DFT results

BeZnS2 (Cm), (010) surface, 7.2 Å film; HISS; valence band maximum below the vacuum level 7.38 eV
SrS3 (Aea2), (010) surface, 8.1 Å film; HISS; valence band maximum below the vacuum level 6.02 eV